At the transition-state theory on r2SCAN+rVV10 (no better than guessing on published processes) level, the initial uptake of tris(dimethylamino)silane after the inhibitor aniline (100 Pa; a full layer wherever it stays) on bare W(110) versus amorphous Si3N4 with 4.3 NH2 and 4.3 NH per nm² (precursor at 10 Pa) (remark: this method missed its lab check on sticking probabilities; first steps on ideal surfaces, not a film's selectivity; one patch of a glass that a learned potential made; the reference surface relaxed to a lower form; the slab has a lower form; this approach missed its lab check on selectivity; uptake on W(110) is rough) shows a log10 of the uptake rate on W(110) over that on Si3N4 (150 °C) of 9.3, a log10 of the uptake rate on W(110) over that on Si3N4 (250 °C) of 7.2 and a log10 of the uptake rate on W(110) over that on Si3N4 (350 °C) of 5.9.